Calculations on a Si atom (in SiH; bonded to H, and to 4 Ni and Si of the surface) of reacted SiH2 (split into SiH (on Ni and Si) and H (on Ni)) on clean NiSi(010) (Pnma setting, b the shortest axis) (coverage 0.89 per nm²) with RPBE ΔSCF on r2SCAN+rVV10 geometries (remark: not checked against measurements; the thin slab distorts; the surface is metastable, as it has a lower form; other products may be lower) yield a core-level Si 2p3/2 binding-energy shift (relative to Si bonded to 2 H in gaseous SiH2, after adding the adsorbate-free surface's work function) of -3.95 eV.
With DFT-PBEsol, we obtain for a single Au adatom on bare α-quartz SiO2(0001), closed by siloxane bridges (remark: the same calculation in r2SCAN+rVV10 missed its lab check on barriers) a hopping diffusion barrier in the easiest direction of 0.009 eV and a hopping diffusion barrier in the second easiest direction of 0.015 eV.
Calculations on a C atom (in C8H24N4Ta; bonded to 3 H and N; one of 8 alike) of the adsorbed product of the step N-H* + Ta(NMe2)5 → N-Ta(NMe2)4* + HNMe2 on Si3N4(0001) (β phase, NH2: 6.0 nm⁻², NH: 6.0 nm⁻²) (coverage 0.67 per nm²) with r2SCAN ΔSCF on r2SCAN+rVV10 geometries (remark: its lab check passed, but had no case like this; the product may have lower forms) yield a core-level C 1s binding energy (from the vacuum level of the adsorbate-free surface, calibrated to one measured line) of 289.41 eV.
With LC-ωPBE-D3(BJ)/SMD//B3LYP-D4, we obtain for the aqueous reaction Si(OH)3-N(SiH3)2 + H2PO4⁻ (Si–N scission, SiN_x cluster model) (3 further explicit waters, etchant at 1 mol/L, associative path) (remark: this method missed its lab check; ωB97M-V's Si-N barriers are far below those from measured etch rates) a Gibbs energy barrier at 25 °C (largest rise from the reactants or any minimum reached first) of 60.0 kJ/mol and a log10 of the Eyring rate per bond in s⁻¹ (25 °C, 1 mol/L of etchant) of 2.3.
With optB88-vdW//rev-vdW-DF2, we obtain for NH2 adsorbed on Mo(110) precovered with 7.1 NH per nm² (1.12 nm² cell) (remark: the same calculation in rev-vdW-DF2 missed its lab check on clean surfaces; the layer has a lower arrangement that the search missed; the search may have missed a lower arrangement of the layer) a formation energy (against NH3(g) and H2(g)) of -1.04 eV and a change in adsorption energy from the clean surface (positive if weaker) of 0.22 eV.
Calculations on Ge_Ga in IGZO (space group R3m) (with the pure elements as reservoirs) with DFT-HSE06 (remark: not checked against measurements) yield a formation energy with Fermi level in mid gap of -0.01 eV, a most stable charge with Fermi level in mid gap of 1 e and a formation energy with Fermi level at valence band top (charge +1) of -1.53 eV.
Calculations on Ru_i in alpha-aluminium oxide (net spin 1 μB at charge +3 and 0 μB at charge +2, in a metastable form at charge +2) with HSE06 + one-dimensional multiphonon theory (remark: from an extrapolated curve; the repulsion is overstated; such values missed their lab check badly, and real capture can be far faster) yield a direct multiphonon capture cross-section at 300 K (hole capture at charge +2) of 7.3e-24 cm², a direct multiphonon capture cross-section at 450 K (hole capture at charge +2) of 6.7e-23 cm², a direct multiphonon capture coefficient at 300 K (hole capture at charge +2) of 5.8e-17 cm³/s and an activation energy of the capture cross-section near 300 K (hole capture at charge +2) of 0.14 eV.
Calculations on an Al atom (in C2H6Al; bonded to 2 C, and to 2 Ru of the surface) of reacted AlHMe2 (split into C2H6Al (on Ru) and H (on Ru)) on bare RuAl (110) substrate (coverage 1.00 per nm²) with r2SCAN ΔSCF on r2SCAN+rVV10 geometries (remark: its lab check passed, but had no case like this; its calibration, in a metal, may not carry over; other products may be lower) yield a core-level Al 2p3/2 binding energy (from the Fermi level, calibrated to one measured line) of 72.63 eV.